Simulation summary

crystal  case  functional  electron affinity [eV]
Ge$_2$Sb$_2$S$_5$  2D slab  r2SCAN+rVV10  4.77